First-principles data

crystal	space group	case	method	remark	result
calcium zirconium lead oxide Ca$_2$ZrPbO$_6$	R3	neutral Pb$_\text{Ca}$ (site 1 of 2), cell size N$_{atoms}$ = 40	r2SCAN meta-GGA	-	calculated max. energy gap near E$_F$ 2.057 eV; calculated E$_{gap}$ (HOMO-LUMO) 2.057 eV
MgNiP	P63/mmc	Te substituting for P, 1 in 8	HSE06 hybrid DFT	-	substitutional energy 0.64 eV
(110)-oriented fluorite PaO$_2$ surface	-	9.5 Å thick film	r2SCAN meta-GGA	-	DOS within ~0.2 eV of E$_F$ 1.154 states/eV per atom
Mg5In4Al	P4/mmm	-	DFT-LDA	doubtful: it includes the strain energy of another functional's geometry	formation energy from the elements -0.07 eV per atom
InSeS	Cm	-	HSE06+D3(BJ)	-	mixing energy relative to InSe$_2$ and InS$_2$ in the C2/m structure 14.92 meV/atom
In2AlP2As	Cm	neutral In-on-Al antisite, 36-atom cell, from the pure elements	MACE-MPA-0 (machine-learned potential)	-	formation energy 0.75 eV
β-Ge$_3$N$_4$	-	Mn$_\text{Ge}$, substitution level 1/18	r2SCAN+rVV10	-	substitutional energy 1.00 eV
(11-20)-oriented KNaPH surface	P3m1	12.4 Å thick film	HISS	-	electron affinity (EA) 1.36 eV
ZrMoO5	C2/c	Cl substituting for O (site 2 of 3), 1 in 20	DD-r2SCANH	doubtful: the result may have an error that comes from the set-up or the analysis	largest atomic spin magnetic moment 0.499 Bohr magnetons
Hf3ZrCo2	Pmc21	-	BEEF-vdW	-	DOS within ~0.4 eV of E$_F$ 0.800 states/eV per atom
Hf$_4$NO	P2$_1$/c	-	DFT (PBEsol)	-	minimum optical phonon frequency ω$_{min}$ at the Γ point (imaginary modes negative) 94.96 cm⁻¹
(11-20)-oriented ordered Hg$_{0.2}$Zn$_{0.8}$S$_{0.2}$Te$_{0.8}$ surface	R3m	4.3 Å thick film	HISS+SOC	-	calculated min. direct gap 3.144 eV
A15 Ti$_3$Ir	-	Zn$_\text{Ti}$, 16.7% Zn doping	optB86b-vdW	-	DOS within ~0.4 eV of E$_F$ 1.088 states/eV per atom
alpha-cristobalite SiO$_2$	P4$_1$2$_1$2	Au$_\text{Si}$, 12.5% Au doping	r2SCAN meta-GGA	-	avg. dopant–NN distance (4 neighbors) 1.943 angstrom; relative variation of the volume per atom 2.382 %
K$_3$SeO$_4$F	I4/mcm	H$_\text{F}$, substitution level 1/4	r2SCAN+D3(BJ)	-	calculated max. energy gap near E$_F$ 2.896 eV; calculated E$_{gap}$ (HOMO-LUMO) 2.896 eV
La$_2$Cu$_4$AlSn$_3$ intermetallic	C222	Ga$_\text{Sn}$ (4-fold site), substitution level 1/9	optB88-vdW	doubtful: it includes the strain energy of another functional's geometry	substitutional energy -0.07 eV
wadsleyite-type Zn$_2$SiO$_4$	-	As$_\text{O}$ (site 1 of 4), substitution level 1/16	DFT-LDA	doubtful	total magnetization of the cell 0.500 Bohr magnetons; largest atomic spin magnetic moment 0.297 Bohr magnetons
(010)-oriented Si$_2$CGe surface	Cm	10.0 Å thick film	HSE06 hybrid DFT	doubtful: this k-mesh is coarse for a metal	ionization potential 5.05 eV
francium palladium hydride Fr$_2$PdH$_6$	Fm-3m	-	r2SCAN meta-GGA	-	formation energy from the elements -0.26 eV per atom
yttrium platinum phosphide Y$_2$Pt$_6$P	R-3m	(0001) surface, 5.7 Å thick film	N12	-	work function φ 4.62 eV
SrLa2Al2Ge4	Cm	-	vdW-DF-cx	doubtful: it includes the strain energy of another functional's geometry	formation energy from the elements -0.65 eV per atom
CrPt$_7$ intermetallic	Fm-3m	-	DFT-LDA	-	DOS within ~0.4 eV of E$_F$ 1.307 states/eV per atom; spin polarisation of the electronic states near the Fermi level 24.72 %; largest atomic spin magnetic moment 3.024 Bohr magnetons
orthorhombic perovskite YGaO$_3$	-	-	HSE06 hybrid DFT	-	formation energy from the elements -2.85 eV per atom
(11-20)-oriented ordered Mg$_{0.2}$Cd$_{0.4}$Hg$_{0.4}$Te surface	R3m	6.9 Å thick film	HSE06 hybrid DFT	-	surface energy per unit area 0.23 J m⁻²
(311)-oriented L12 FePd$_3$ surface	Pm-3m	6.9 Å thick film	TM	-	work function φ 4.79 eV
Mg2CdZn2Te5	I-4m2	(100) surface, 8.9 Å film	r2SCAN+D3(BJ)-ATM+SOC	doubtful: it includes the strain energy of another functional's geometry	surface energy per unit area 0.40 J m⁻²
ordered Cd$_{0.25}$Zn$_{0.75}$Te	R3m	neutral v$_\text{Te}$ (site 1 of 4), cell size N$_{atoms}$ = 32	r2SCAN meta-GGA	-	average outward displacement of the defect's nearest neighbors -0.096 angstrom; maximum host-atom displacement 1.219 angstrom
cesium iridium fluoride Cs$_3$IrF$_6$	C2/m	neutral O$_\text{i}$, 30-atom supercell, referenced to the pure elements	r2SCAN meta-GGA	-	formation energy -0.57 eV
ordered Hf$_{1.25}$Zr$_{0.75}$N	Cm	-	PET-OMAD-S (machine-learned potential)	-	arithmetic mean of the Voigt and Reuss shear moduli 83.23 GPa; E$_{VRH}$ 212.9 GPa; maximum phonon frequency at Γ (simulation cell) 523.4 cm⁻¹; mixing energy relative to Hf$_2$N and Zr$_2$N in the P-3m1 structure -2.082 meV/atom; Poisson's ratio from the Hill-averaged bulk and shear moduli 0.279; polycrystalline P-wave velocity 4.971 km s⁻¹
MgBeGe$_2$P$_3$Sb	P1	-	r2SCAN meta-GGA	-	average distance from Mg to its 4 nearest neighbors 2.547 angstrom
VFe$_2$Pt$_9$ intermetallic	P4/mmm	neutral antisite vanadium on the Pt sublattice (site 1 of 4), cell size N$_{atoms}$ = 48	DFT (PBEsol)	doubtful	DOS within ~0.4 eV of E$_F$ 1.065 states/eV per atom; spin polarisation of the electronic states near the Fermi level -26.86 %; total magnetization of the cell 36.12 Bohr magnetons; largest atomic spin magnetic moment 3.318 Bohr magnetons
WPt$_2$Ni$_2$ intermetallic	C2/m	(110) surface, 9.5 Å thick film	HSEsol	-	DOS within ~0.2 eV of E$_F$ 0.491 states/eV per atom